First-principles data

When the gas-phase reaction MoCl5 + cyclo[OSiH2OSiH2OSiH2OSiH2] → Mo(OSiH2OSiH2OSiH2OSiH2Cl)Cl4 (second reactant: a molecular model of a siloxane ring of four Si; surface modeled: silica) is calculated with transition-state theory with Eckart tunneling on r2SCAN-D4//ωB97X-D3(BJ) (remark: not checked against measurements), the log10 of the bimolecular rate constant in cm³/(molecule·s) at 100 °C (high-pressure limit) is -24.2, the log10 of the bimolecular rate constant in cm³/(molecule·s) at 200 °C (high-pressure limit) is -22.6, the log10 of the bimolecular rate constant in cm³/(molecule·s) at 300 °C (high-pressure limit) is -21.5 and the log10 of the bimolecular rate constant in cm³/(molecule·s) at 400 °C (high-pressure limit) is -20.6. When the bimolecular gas-phase exchange Rh(CH2CHCH2)(CO)2 + SiH2Cl2 → RhCl(CO)2 + SiH2ClCH2CHCH2 is calculated with transition-state theory with Eckart tunneling on PW6B95-D3(BJ)//ωB97X-D3(BJ) (remark: not checked against measurements), the log10 of the bimolecular rate constant in cm³/(molecule·s) at 100 °C (high-pressure limit) is -28.9, the log10 of the bimolecular rate constant in cm³/(molecule·s) at 200 °C (high-pressure limit) is -26.1, the log10 of the bimolecular rate constant in cm³/(molecule·s) at 300 °C (high-pressure limit) is -24.2 and the log10 of the bimolecular rate constant in cm³/(molecule·s) at 400 °C (high-pressure limit) is -22.9. We ran transition-state theory with Eckart tunneling on PW6B95-D3(BJ)//ωB97X-D3(BJ) on the gas-phase reaction between SiH2Cl2 and SiCl2 yielding the insertion product SiHCl2SiHCl2 (remark: the same calculation in ωB97M-V missed its lab check on rates; may be far slower at low pressure) and found that its log10 of the bimolecular rate constant in cm³/(molecule·s) at 100 °C (high-pressure limit) is -23.3, its log10 of the bimolecular rate constant in cm³/(molecule·s) at 200 °C (high-pressure limit) is -21.4, its log10 of the bimolecular rate constant in cm³/(molecule·s) at 300 °C (high-pressure limit) is -20.2 and its log10 of the bimolecular rate constant in cm³/(molecule·s) at 400 °C (high-pressure limit) is -19.2. We ran transition-state theory with Eckart tunneling on PW6B95-D3(BJ)//ωB97X-D3(BJ) on the silyl-transfer reaction Ta(CH3)3Cl2 + SiH4 → Ta(SiH3)(CH3)3Cl + HCl in the gas phase (remark: not checked against measurements) and found that its log10 of the bimolecular rate constant in cm³/(molecule·s) at 100 °C (high-pressure limit) is -39.0, its log10 of the bimolecular rate constant in cm³/(molecule·s) at 200 °C (high-pressure limit) is -33.4, its log10 of the bimolecular rate constant in cm³/(molecule·s) at 300 °C (high-pressure limit) is -29.7 and its log10 of the bimolecular rate constant in cm³/(molecule·s) at 400 °C (high-pressure limit) is -27.0. When the gas-phase proton-transfer reaction MoO2Br2 + HI → MoO2BrI + HBr is calculated with transition-state theory with Eckart tunneling on PBE0-D3(BJ)//ωB97X-D3(BJ) (remark: the same calculation in ωB97M-V missed its lab check on rates), the log10 of the bimolecular rate constant in cm³/(molecule·s) at 100 °C (high-pressure limit) is -19.8, the log10 of the bimolecular rate constant in cm³/(molecule·s) at 200 °C (high-pressure limit) is -18.4, the log10 of the bimolecular rate constant in cm³/(molecule·s) at 300 °C (high-pressure limit) is -17.5 and the log10 of the bimolecular rate constant in cm³/(molecule·s) at 400 °C (high-pressure limit) is -16.8. When the silyl-transfer reaction WF6 + Si2H6 → W(SiH3)F5 + SiH3F in the gas phase is calculated with transition-state theory with Eckart tunneling on CCSD(T)//ωB97X-D3(BJ) (remark: not checked against measurements; its basis overbinds saddles with such heavy atoms, so the barrier is probably too low), the log10 of the bimolecular rate constant in cm³/(molecule·s) at 100 °C (high-pressure limit) is -42.5, the log10 of the bimolecular rate constant in cm³/(molecule·s) at 200 °C (high-pressure limit) is -36.6, the log10 of the bimolecular rate constant in cm³/(molecule·s) at 300 °C (high-pressure limit) is -32.7 and the log10 of the bimolecular rate constant in cm³/(molecule·s) at 400 °C (high-pressure limit) is -29.9. We ran transition-state theory with Eckart tunneling on PBE0-D3(BJ)//ωB97X-D3(BJ) on the gas-phase protolysis Pt(MeCp)(CH3)3 + HCl → Pt(CH3)3Cl + MeCpH (MeCpH: 1-methylcyclopentadiene) (remark: the same calculation in ωB97M-V missed its lab check on rates; a lower saddle may exist) and found that its log10 of the bimolecular rate constant in cm³/(molecule·s) at 100 °C (high-pressure limit) is -22.2, its log10 of the bimolecular rate constant in cm³/(molecule·s) at 200 °C (high-pressure limit) is -20.3, its log10 of the bimolecular rate constant in cm³/(molecule·s) at 300 °C (high-pressure limit) is -19.1 and its log10 of the bimolecular rate constant in cm³/(molecule·s) at 400 °C (high-pressure limit) is -18.2. We ran transition-state theory with Eckart tunneling on PBE0-D3(BJ)//ωB97X-D3(BJ) on the gas-phase conversion of Ru(dmbd)(CO)2 into RuH(dmbd)Cl(CO)2 through oxidative addition of HCl (dmbd: 2,3-dimethylbutadiene) (remark: the same calculation in ωB97M-V missed its lab check on rates; part of the path wasn't followed, so the barrier may be higher; one step's saddle wasn't found in DFT; overstated, as the saddle lies below the reactants; may be far slower at low pressure) and found that its log10 of the bimolecular rate constant in cm³/(molecule·s) at 100 °C (high-pressure limit) is -10.1, its log10 of the bimolecular rate constant in cm³/(molecule·s) at 200 °C (high-pressure limit) is -10.8, its log10 of the bimolecular rate constant in cm³/(molecule·s) at 300 °C (high-pressure limit) is -11.2 and its log10 of the bimolecular rate constant in cm³/(molecule·s) at 400 °C (high-pressure limit) is -11.5. We ran transition-state theory with Eckart tunneling on ωB97M-V//ωB97X-D3(BJ) on the gas-phase protolysis WH2Cp2 + CH3OH → WH(CH3O)Cp2 + H2 (remark: this method missed its lab check on rates) and found that its log10 of the bimolecular rate constant in cm³/(molecule·s) at 100 °C (high-pressure limit) is -45.6, its log10 of the bimolecular rate constant in cm³/(molecule·s) at 200 °C (high-pressure limit) is -39.1, its log10 of the bimolecular rate constant in cm³/(molecule·s) at 300 °C (high-pressure limit) is -34.7 and its log10 of the bimolecular rate constant in cm³/(molecule·s) at 400 °C (high-pressure limit) is -31.6. When the silyl-transfer reaction Al(CH3)2Cl + SiH2Cl2 → Al(SiHCl2)(CH3)2 + HCl in the gas phase is calculated with transition-state theory with Eckart tunneling on r2SCAN-D4//ωB97X-D3(BJ) (remark: not checked against measurements), the log10 of the bimolecular rate constant in cm³/(molecule·s) at 100 °C (high-pressure limit) is -35.0, the log10 of the bimolecular rate constant in cm³/(molecule·s) at 200 °C (high-pressure limit) is -30.7, the log10 of the bimolecular rate constant in cm³/(molecule·s) at 300 °C (high-pressure limit) is -27.8 and the log10 of the bimolecular rate constant in cm³/(molecule·s) at 400 °C (high-pressure limit) is -25.7. When the gas-phase ligand exchange Zn(CH3)2 + Si2H6 → ZnH(CH3) + CH3SiH2SiH3 is calculated with transition-state theory with Eckart tunneling on PW6B95-D3(BJ)//ωB97X-D3(BJ) (remark: not checked against measurements), the log10 of the bimolecular rate constant in cm³/(molecule·s) at 100 °C (high-pressure limit) is -32.8, the log10 of the bimolecular rate constant in cm³/(molecule·s) at 200 °C (high-pressure limit) is -28.8, the log10 of the bimolecular rate constant in cm³/(molecule·s) at 300 °C (high-pressure limit) is -26.2 and the log10 of the bimolecular rate constant in cm³/(molecule·s) at 400 °C (high-pressure limit) is -24.3. We ran transition-state theory with Eckart tunneling on r2SCAN-D4//ωB97X-D3(BJ) on the silyl-transfer reaction TaF5 + SiH2Cl2 → Ta(SiHCl2)F4 + HF in the gas phase (remark: not checked against measurements) and found that its log10 of the bimolecular rate constant in cm³/(molecule·s) at 100 °C (high-pressure limit) is -37.4, its log10 of the bimolecular rate constant in cm³/(molecule·s) at 200 °C (high-pressure limit) is -32.5, its log10 of the bimolecular rate constant in cm³/(molecule·s) at 300 °C (high-pressure limit) is -29.3 and its log10 of the bimolecular rate constant in cm³/(molecule·s) at 400 °C (high-pressure limit) is -27.0.